Simulation summary

CsRbIr2Ta2O12 (space group Imm2) was studied in DFT (r2SCAN), where its shear modulus μ equals 76 GPa and its Young's modulus (Y) equals 189 GPa. Within DFT (r2SCAN), Li6Cu16Si7 (space group Fm-3m) is found to have a shear modulus μ of 58 GPa and a Young's modulus (Y) of 147 GPa. the lanthanum zinc antimonide La2ZnSb4 (space group P-4m2) was studied in DFT (PBEsol), where its shear modulus μ equals 33 GPa and its Young's modulus (Y) equals 84 GPa. Li2MgSe2 (space group R3m) was studied in r²SCAN+rVV10, where its shear modulus μ equals 20 GPa and its Young's modulus (Y) equals 53 GPa. Pd3P4S2 (space group Pbca) was studied in r²SCAN+rVV10, where its shear modulus μ equals 38 GPa and its Young's modulus (Y) equals 98 GPa. Pd6HfO8 (space group Fm-3m) was studied in DFT (r2SCAN), where its shear modulus μ equals 40 GPa and its Young's modulus (Y) equals 110 GPa. Li3CaMg2C3P3 (space group P-3m1) was studied in DFT (PBEsol), where its shear modulus μ equals 43 GPa and its Young's modulus (Y) equals 106 GPa. Within DFT (PBEsol), GaHf5N8 (space group F-43m) is found to have a shear modulus μ of 86 GPa and a Young's modulus (Y) of 226 GPa. Within DFT (r2SCAN), the iridium palladium germanide Ir2Pd4Ge (space group P4/mmm) is found to have a shear modulus μ of 77 GPa and a Young's modulus (Y) of 206 GPa. Within DFT (r2SCAN), ordered Sr0.25Ca0.75O (space group Pm-3m) is found to have a shear modulus μ of 74 GPa and a Young's modulus (Y) of 182 GPa. Within DFT (r2SCAN), the gallium nitride GaN (space group Pm-3n) is found to have a shear modulus μ of 70 GPa and a Young's modulus (Y) of 182 GPa. Experimentally, GaN (P63mc) has a Young's modulus of 323 GPa (single crystal, 298 K). Experimentally, GaN (wurtzite, P63mc) has a shear modulus of 121 GPa (single crystal, indentation). the strontium nickel cobalt oxide SrNi7Co6O18 (space group P-1) was studied in r²SCAN+U, where its shear modulus μ equals 93 GPa and its Young's modulus (Y) equals 236 GPa.